Computed values

Q: What does HSE06 hybrid DFT give for BaLaCuSe4 in I4mm (remark: without LO-TO splitting)?
A: The ω_max(Γ) is 193 cm^-1.

Task: estimate the r2SCAN meta-GGA result for ordered Cd0.5Hg0.25Zn0.25S0.25Te0.75 in Amm2, #38.
Answer: cell parameter a 4.412 Å, length of lattice vector b 8.953 Å, lattice parameter c 12.55 Å, calculated density 6.068 g/cm3 and average nearest-neighbor distance 2.651 Å

Q: What does AM05 give for GeC in P4_2/mnm, #136?
A: The average volume per atom is 12.7 Å³ per atom.

Task: estimate the r2SCAN meta-GGA result for La2Rh4NiPtB2 in I4/mmm, #139.
Answer: near-Fermi-level density of states (DOS, window half-width ≈ 0.4 eV) 0.205 states/eV per atom, highest Gamma-point phonon wavenumber of the calculated cell 608.4 cm^-1 and E_mix (ref. LaRh2PtB and LaRh2NiB, both P4/mmm) -1.709 meV atom⁻¹